Computed values

Calculations on LaBN₂ (R3̄m) with r2SCAN yield a rise of pressure for each kelvin at fixed volume and 300 K by r2SCAN of 1.59 MPa/K and an absolute value of the change of pressure for each kelvin at fixed volume and 300 K by r2SCAN of 1.59 MPa/K. Calculations on antifluorite Be₂C with r2SCAN yield a rise of pressure for each kelvin at fixed volume and 300 K by r2SCAN of 4.28 MPa/K. With r2SCAN+rVV10, we obtain for K₂HgSiSe₄ (I4̄2m) a rise of pressure for each kelvin at fixed volume and 300 K by r2SCAN of 1.96 MPa/K and an adiabatic warming under pressure at 300 K by r2SCAN with dispersion forces of 15.2 K/GPa. Calculations on AlB2-type ZrB2 (P6/mmm) with r2SCAN yield a rise of pressure for each kelvin at fixed volume and 300 K by r2SCAN of 3.58 MPa/K. With r2SCAN, we obtain for wurtzite BeO (P63mc) a rise of pressure for each kelvin at fixed volume and 300 K by r2SCAN of 3.07 MPa/K. Calculations on marcasite-type RuP₂ with r2SCAN yield a rise of pressure for each kelvin at fixed volume and 300 K by r2SCAN of 2.97 MPa/K. With r2SCAN, we obtain for CaPb3Te4 (Pm-3m) a rise of pressure for each kelvin at fixed volume and 300 K by r2SCAN of 2.60 MPa/K. Calculations on LaB6 (Pm-3m) with r2SCAN yield a rise of pressure for each kelvin at fixed volume and 300 K by r2SCAN of 2.73 MPa/K.